{"compound": "RuAl", "space_group": "Pm-3m", "system": "cleavage on the (110) plane, cut between atomic planes 2.11 Å apart, with Ru and Al outermost on both sides", "method": "r²SCAN", "remark": "r2SCAN probably overstates the clean faces' magnetism", "tensile stress across the cleavage plane when rigidly opened by 1.05 Å [GPa]": 25.5, "tensile stress across the cleavage plane when rigidly opened by 1.4 Å [GPa]": 17.0, "tensile stress across the cleavage plane when rigidly opened by 1.9 Å [GPa]": 8.94, "tensile stress across the cleavage plane when rigidly opened by 2.6 Å [GPa]": 3.32, "tensile stress across the cleavage plane when rigidly opened by 3.6 Å [GPa]": 0.73}
{"compound": "WSe2", "space_group": "P6_3/mmc, No. 194", "system": "cleavage along the (0001) plane, 2H polytype, cut between atomic planes 3.25 Å apart, with Se outermost on both sides", "method": "r2SCAN+rVV10", "tensile stress across the cleavage plane when rigidly opened by 1.05 Å [GPa]": 1.54, "tensile stress across the cleavage plane when rigidly opened by 1.4 Å [GPa]": 1.25, "tensile stress across the cleavage plane when rigidly opened by 1.9 Å [GPa]": 0.86, "tensile stress across the cleavage plane when rigidly opened by 2.6 Å [GPa]": 0.50, "tensile stress across the cleavage plane when rigidly opened by 3.6 Å [GPa]": 0.26}
{"compound": "SiO2", "space_group": "P3_121, No. 152", "system": "cleavage along the (10-11) plane, α-quartz structure, a corrugated cut whose sides interlock by 0.76 Å, with O outermost on both sides", "method": "r²SCAN", "remark": "the electronic state may change as the cut opens; this cut was chosen for its relaxed work, and a flat one may break fewer bonds; the indices depend on the axes' setting, which may be turned 180° about c from the usual one", "tensile stress across the cleavage plane when rigidly opened by 0.15 Å [GPa]": 27.1, "tensile stress across the cleavage plane when rigidly opened by 0.3 Å [GPa]": 40.6, "tensile stress across the cleavage plane when rigidly opened by 0.45 Å [GPa]": 45.7, "tensile stress across the cleavage plane when rigidly opened by 0.53 Å [GPa]": 46.3, "tensile stress across the cleavage plane when rigidly opened by 0.6 Å [GPa]": 45.9, "tensile stress across the cleavage plane when rigidly opened by 0.8 Å [GPa]": 42.1}
{"compound": "BaF2", "space_group": "Fm-3m, No. 225", "system": "cleavage along the (110) plane, fluorite-type structure, cut between atomic planes 2.19 Å apart, with Ba and F outermost on both sides", "method": "r²SCAN", "tensile stress across the cleavage plane when rigidly opened by 1.05 Å [GPa]": 5.75, "tensile stress across the cleavage plane when rigidly opened by 1.4 Å [GPa]": 4.06, "tensile stress across the cleavage plane when rigidly opened by 1.9 Å [GPa]": 2.33, "tensile stress across the cleavage plane when rigidly opened by 2.6 Å [GPa]": 0.99, "tensile stress across the cleavage plane when rigidly opened by 3.6 Å [GPa]": 0.31}
{"compound": "PtAl2", "space_group": "Fm-3m", "system": "cleavage on the (100) plane, fluorite-type structure, cut between atomic planes 1.47 Å apart, with Pt outermost on one side and Al on the other", "method": "r²SCAN", "tensile stress across the cleavage plane when rigidly opened by 1.05 Å [GPa]": 20.6, "tensile stress across the cleavage plane when rigidly opened by 1.4 Å [GPa]": 15.9, "tensile stress across the cleavage plane when rigidly opened by 1.9 Å [GPa]": 9.57, "tensile stress across the cleavage plane when rigidly opened by 2.6 Å [GPa]": 4.13, "tensile stress across the cleavage plane when rigidly opened by 3.6 Å [GPa]": 1.07}
{"compound": "Cu", "space_group": "Fm-3m, No. 225", "system": "(111) cleavage through a layer of substitutional Cr on Cu sites, 4.52 Cr per nm² or 1 per 4 primitive cells of the plane, neutral cell, cut between atomic planes 2.06 Å apart", "method": "r²SCAN", "tensile stress across the cleavage plane when rigidly opened by 0.25 Å [GPa]": 18.3, "tensile stress across the cleavage plane when rigidly opened by 0.45 Å [GPa]": 21.9, "tensile stress across the cleavage plane when rigidly opened by 0.5 Å [GPa]": 22.1, "tensile stress across the cleavage plane when rigidly opened by 0.65 Å [GPa]": 21.2, "tensile stress across the cleavage plane when rigidly opened by 0.9 Å [GPa]": 17.8, "tensile stress across the cleavage plane when rigidly opened by 1.4 Å [GPa]": 10.7}
{"compound": "Fe", "space_group": "Im-3m, No. 229", "system": "cleavage along the (100) plane, cut between atomic planes 1.39 Å apart", "method": "GGA-PBEsol", "tensile stress across the cleavage plane when rigidly opened by 0.15 Å [GPa]": 19.7, "tensile stress across the cleavage plane when rigidly opened by 0.3 Å [GPa]": 32.2, "tensile stress across the cleavage plane when rigidly opened by 0.45 Å [GPa]": 38.8, "tensile stress across the cleavage plane when rigidly opened by 0.6 Å [GPa]": 41.1, "tensile stress across the cleavage plane when rigidly opened by 0.8 Å [GPa]": 39.1, "tensile stress across the cleavage plane when rigidly opened by 1.05 Å [GPa]": 31.3}
{"compound": "AlN", "space_group": "P6_3mc, No. 186", "system": "decohesion at a (10-10) layer of interstitial hydrogen atoms, wurtzite structure, 6.47 H per nm² or 1 per primitive cell of the plane, neutral cell, cut between atomic planes 1.79 Å apart, with Al and N outermost on both sides", "method": "r²SCAN", "tensile stress across the cleavage plane when rigidly opened by 0.25 Å [GPa]": 33.2, "tensile stress across the cleavage plane when rigidly opened by 0.45 Å [GPa]": 38.1, "tensile stress across the cleavage plane when rigidly opened by 0.65 Å [GPa]": 35.4, "tensile stress across the cleavage plane when rigidly opened by 0.9 Å [GPa]": 28.5, "tensile stress across the cleavage plane when rigidly opened by 1.4 Å [GPa]": 14.8, "tensile stress across the cleavage plane when rigidly opened by 2.2 Å [GPa]": 4.37}
{"compound": "Si3N4", "space_group": "P6_3/m, No. 176", "system": "decohesion at a (10-10) layer of interstitial hydrogen atoms, β-Si3N4-type structure, 9.06 H per nm² or 2 per primitive cell of the plane, neutral cell, cut between atomic planes 1.24 Å apart, with Si outermost on both sides", "method": "r²SCAN", "tensile stress across the cleavage plane when rigidly opened by 0.25 Å [GPa]": 23.3, "tensile stress across the cleavage plane when rigidly opened by 0.45 Å [GPa]": 27.7, "tensile stress across the cleavage plane when rigidly opened by 0.5 Å [GPa]": 27.9, "tensile stress across the cleavage plane when rigidly opened by 0.65 Å [GPa]": 27.2, "tensile stress across the cleavage plane when rigidly opened by 0.9 Å [GPa]": 23.8, "tensile stress across the cleavage plane when rigidly opened by 1.4 Å [GPa]": 6.25}
{"compound": "Co", "space_group": "P6_3/mmc, No. 194", "system": "(0001) cleavage through a layer of substitutional Si on Co sites, 4.78 Si per nm² or 1 per 4 primitive cells of the plane, neutral cell, cut between atomic planes 1.98 Å apart", "method": "GGA-PBEsol", "tensile stress across the cleavage plane when rigidly opened by 2.2 Å [GPa]": 5.39}
{"compound": "HfN", "space_group": "Fm-3m", "system": "cleavage on the (110) plane, cut between atomic planes 1.60 Å apart, with Hf and N outermost on both sides", "method": "r²SCAN", "remark": "r2SCAN probably overstates the clean faces' magnetism", "tensile stress across the cleavage plane when rigidly opened by 1.05 Å [GPa]": 32.3, "tensile stress across the cleavage plane when rigidly opened by 1.4 Å [GPa]": 19.6, "tensile stress across the cleavage plane when rigidly opened by 1.9 Å [GPa]": 8.70, "tensile stress across the cleavage plane when rigidly opened by 2.6 Å [GPa]": 3.94, "tensile stress across the cleavage plane when rigidly opened by 3.6 Å [GPa]": 1.39}
{"compound": "Al", "space_group": "Fm-3m, No. 225", "system": "(111) cleavage through a layer of substitutional Be on Al sites, 3.63 Be per nm² or 1 per 4 primitive cells of the plane, neutral cell, cut between atomic planes 2.30 Å apart", "method": "r²SCAN", "tensile stress across the cleavage plane when rigidly opened by 2.2 Å [GPa]": 2.49}
{"compound": "NaCl", "space_group": "Fm-3m", "system": "cleavage on the (211) plane, cut between atomic planes 1.14 Å apart, with Na and Cl outermost on both sides", "method": "r²SCAN", "tensile stress across the cleavage plane when rigidly opened by 0.15 Å [GPa]": 2.48, "tensile stress across the cleavage plane when rigidly opened by 0.3 Å [GPa]": 4.34, "tensile stress across the cleavage plane when rigidly opened by 0.45 Å [GPa]": 5.29, "tensile stress across the cleavage plane when rigidly opened by 0.6 Å [GPa]": 5.88, "tensile stress across the cleavage plane when rigidly opened by 0.8 Å [GPa]": 6.20, "tensile stress across the cleavage plane when rigidly opened by 0.85 Å [GPa]": 6.16}
{"compound": "Ru", "space_group": "P6_3/mmc, No. 194", "system": "(0001) cleavage through a layer of substitutional Cu on Ru sites, 3.95 Cu per nm² or 1 per 4 primitive cells of the plane, neutral cell, cut between atomic planes 2.13 Å apart", "method": "r²SCAN", "tensile stress across the cleavage plane when rigidly opened by 2.2 Å [GPa]": 6.86}
{"compound": "Pt2Si", "space_group": "I4/mmm, No. 139", "system": "cleavage along the (101) plane, cut between atomic planes 1.64 Å apart, with Pt outermost on both sides", "method": "r²SCAN", "tensile stress across the cleavage plane when rigidly opened by 0.15 Å [GPa]": 15.7, "tensile stress across the cleavage plane when rigidly opened by 0.3 Å [GPa]": 22.7, "tensile stress across the cleavage plane when rigidly opened by 0.45 Å [GPa]": 24.6, "tensile stress across the cleavage plane when rigidly opened by 0.6 Å [GPa]": 23.7, "tensile stress across the cleavage plane when rigidly opened by 0.8 Å [GPa]": 20.6, "tensile stress across the cleavage plane when rigidly opened by 1.05 Å [GPa]": 15.9}
{"compound": "MoSi2", "space_group": "I4/mmm, No. 139", "system": "cleavage along the (111) plane, C11b structure, cut between atomic planes 0.37 Å apart, with Si outermost on both sides", "method": "r²SCAN", "tensile stress across the cleavage plane when rigidly opened by 0.15 Å [GPa]": 20.6, "tensile stress across the cleavage plane when rigidly opened by 0.3 Å [GPa]": 32.0, "tensile stress across the cleavage plane when rigidly opened by 0.45 Å [GPa]": 37.2, "tensile stress across the cleavage plane when rigidly opened by 0.6 Å [GPa]": 38.3, "tensile stress across the cleavage plane when rigidly opened by 0.8 Å [GPa]": 36.1, "tensile stress across the cleavage plane when rigidly opened by 1.05 Å [GPa]": 30.0}
{"compound": "NbC", "space_group": "Fm-3m, No. 225", "system": "cleavage along the (211) plane, a cut that shares one atomic plane's atoms between the two sides, with C outermost on one side and Nb on the other", "method": "r²SCAN", "remark": "r2SCAN probably overstates the clean faces' magnetism; this cut was chosen for its relaxed work, and a flat one may break fewer bonds", "tensile stress across the cleavage plane when rigidly opened by 1.4 Å [GPa]": 31.2, "tensile stress across the cleavage plane when rigidly opened by 1.9 Å [GPa]": 17.0, "tensile stress across the cleavage plane when rigidly opened by 2.6 Å [GPa]": 7.14, "tensile stress across the cleavage plane when rigidly opened by 3.6 Å [GPa]": 1.86}
{"compound": "TiAl3", "space_group": "I4/mmm, No. 139", "system": "cleavage along the (001) plane, D022 structure, cut between atomic planes 2.14 Å apart, with Al outermost on one side and Ti and Al on the other", "method": "r²SCAN", "remark": "r2SCAN probably overstates the clean faces' magnetism", "tensile stress across the cleavage plane when rigidly opened by 1.05 Å [GPa]": 21.3, "tensile stress across the cleavage plane when rigidly opened by 1.4 Å [GPa]": 16.4, "tensile stress across the cleavage plane when rigidly opened by 1.9 Å [GPa]": 9.10, "tensile stress across the cleavage plane when rigidly opened by 2.6 Å [GPa]": 3.09, "tensile stress across the cleavage plane when rigidly opened by 3.6 Å [GPa]": 0.68}
{"compound": "In", "space_group": "I4/mmm, No. 139", "system": "cleavage along the (110) plane, body-centred tetragonal structure, cut between atomic planes 2.28 Å apart", "method": "r²SCAN", "remark": "in r2SCAN the structure is unstable, or nearly so, even before it's strained", "tensile stress across the cleavage plane when rigidly opened by 1.4 Å [GPa]": 3.26, "tensile stress across the cleavage plane when rigidly opened by 1.9 Å [GPa]": 2.17, "tensile stress across the cleavage plane when rigidly opened by 2.6 Å [GPa]": 1.08, "tensile stress across the cleavage plane when rigidly opened by 3.6 Å [GPa]": 0.35}
{"compound": "Si", "space_group": "Fd-3m, No. 227", "system": "(100) cleavage through a layer of substitutional Ge on Si sites, 1.69 Ge per nm² or 1 per 4 primitive cells of the plane, neutral cell, cut between atomic planes 1.36 Å apart", "method": "r²SCAN", "tensile stress across the cleavage plane when rigidly opened by 2.2 Å [GPa]": 6.32}
{"compound": "Be", "space_group": "P63/mmc", "system": "cleavage on the (11-20) plane, cut between atomic planes 1.13 Å apart", "method": "r²SCAN", "tensile stress across the cleavage plane when rigidly opened by 0.15 Å [GPa]": 19.2, "tensile stress across the cleavage plane when rigidly opened by 0.3 Å [GPa]": 29.9, "tensile stress across the cleavage plane when rigidly opened by 0.45 Å [GPa]": 34.6, "tensile stress across the cleavage plane when rigidly opened by 0.54 Å [GPa]": 35.3, "tensile stress across the cleavage plane when rigidly opened by 0.6 Å [GPa]": 35.0, "tensile stress across the cleavage plane when rigidly opened by 0.8 Å [GPa]": 31.6}
{"compound": "LiF", "space_group": "Fm-3m", "system": "cleavage on the (110) plane, cut between atomic planes 1.41 Å apart, with Li and F outermost on both sides", "method": "r²SCAN", "tensile stress across the cleavage plane when rigidly opened by 0.15 Å [GPa]": 9.07, "tensile stress across the cleavage plane when rigidly opened by 0.3 Å [GPa]": 13.2, "tensile stress across the cleavage plane when rigidly opened by 0.45 Å [GPa]": 14.8, "tensile stress across the cleavage plane when rigidly opened by 0.56 Å [GPa]": 15.0, "tensile stress across the cleavage plane when rigidly opened by 0.6 Å [GPa]": 15.1, "tensile stress across the cleavage plane when rigidly opened by 0.8 Å [GPa]": 13.4}